Calculations on VHf₃C₂Si₂ (P3m1) with PBEsol+SOC yield a theoretical bandgap energy of 0.00 eV.
Calculations on InB₅P₄As₂ (P3m1) with HSE06 hybrid DFT yield a formation enthalpy of -0.24 eV atom⁻¹.